the (10-10) NiRhF6 surface in No. 148 (4.3 Å thick film) was studied in DFT (PBEsol), where its work function equals 7.4 eV. As on the Au site in A15 V3Au (1-in-8 replacement) was studied in DFT (LDA), where its near-Fermi-level density of states (DOS, window half-width ≈ 0.4 eV) equals 1.328 states/eV per atom. the (110) MgPtIn surface in No. 216 (6.7 Å thick film) was studied in r²SCAN+SOC (remark: doubtful), where its near-Fermi-level density of states (DOS, window half-width ≈ 0.2 eV) equals 0.470 states/eV per atom. the (0001) hexagonal potassium bismuthide surface in No. 194 (5.4 Å thick film) was studied in hybrid DFT (HSE06), where its mean nearest-neighbour distance equals 3.619 angstrom, its separation of the film's two opposite outermost atomic planes equals 3.665 angstrom and its minimum nearest-neighbour distance equals 3.573 angstrom. Within DFT (r2SCAN), ordered Ga1.25Al0.75NP in No. 6 is found to have an a of 6.072 angstrom, a b of 3.500 angstrom and a unit-cell edge length c of 11.53 angstrom. SnSSe in Pccm was studied in r²SCAN+D3(BJ), where its mean atomic volume equals 31 Å³ per atom. The (110) surface of Pt2Au in I4/mmm (7.9 Å film) was studied in DFT (PBEsol), where its work function equals 5.6 eV. Within DFT (LDA), the (100) WCoPt2 surface in No. 139 (7.5 Å thick film) is found to have a magnetization M of 0.3 μB/atom. the (110) Pb4SnSe5 surface in No. 12 (8.1 Å thick film) was studied in hybrid DFT (HSE06), where its γ_surf equals 0.3 J/m². Within DFT (r2SCAN), Ca2CuGe2 in No. 12 (remark: without LO-TO splitting) is found to have a highest phonon wavenumber at q = 0 (without LO–TO splitting) of 236 cm^-1. Within BEEF-vdW, Cu on the Pt site in Nb6PtAg in No. 200 (1-in-4 replacement) is found to have a near-Fermi-level density of states (DOS, window half-width ≈ 0.4 eV) of 1.095 states/eV per atom. Within hybrid DFT (HSE06), ordered ScZr1.5Ti0.5NbC4 in No. 12 is found to have a ΔHf of -0.8 eV/atom.